Simulation summary

r²SCAN gives the Cu host with Na solute at T = 750 K a free energy change per solute atom on segregation from the bulk to grain boundaries of -0.743 eV, a strongest segregation energy of -0.889 eV and a volume change per solute atom of 7.10 Å³.
r2SCAN+rVV10 predicts that orthorhombic molybdenum trioxide (100) covered by tetragonal tin monoxide (001) has an ideal work of separation (W_sep) of 0.635 J m⁻², a smallest cross-interface atomic separation of 3.08 Å and a potential step due to the interface dipole of -2.43 eV.
r2SCAN+rVV10 with HSE06 band edges predicts that the hexagonal SrAgP(101̄0)/cubic silicon(110) interface, lattice match 3 has a ΔE_v (film relative to the substrate) of 0.415 eV and a ΔE_c (film relative to the substrate) of 0.242 eV.
r2SCAN+rVV10 predicts that hexagonal SrAgP(101̄2) covered by oP₁₀-CrB₄(100) has a smallest cross-interface atomic separation of 2.18 Å and a potential step due to the interface dipole of 0.845 eV.
r2SCAN+rVV10 predicts that hexagonal molybdenum diselenide (0001) covered by tetragonal RbAgO(101), lattice match 2 has an ideal work of separation (W_sep) of 0.215 J m⁻², a smallest cross-interface atomic separation of 3.26 Å and a potential step due to the interface dipole of -1.54 eV.
r2SCAN+rVV10 with HSE06 band edges predicts that a body-centered cubic niobium(100) contact to cubic germanium telluride (100) (remark: this method failed a lab check: a barrier's change between two metals on one substrate) has a φ_Bn of 0.430 eV and a φ_Bp of -0.148 eV.
r2SCAN+rVV10 predicts that P63/mmc AuSn(10-11) on I-42m Cu2HgSiTe4(001) has a smallest cross-interface atomic separation of 2.63 Å and a potential step due to the interface dipole of 0.496 eV.
r2SCAN+rVV10 predicts that orthorhombic AlGaN₂(100) [wurtzite (11-20)] covered by rhombohedral sodium nitrate (101̄1) has an ideal work of separation (W_sep) of 0.792 J m⁻², a smallest cross-interface atomic separation of 1.91 Å and a potential step due to the interface dipole of -0.721 eV.